Computed values

rock-salt ZnO in Fm-3m, Na substituting for Zn, 1 in 27 by GGA-PBEsol => largest spin moment on one atom 0.036 μB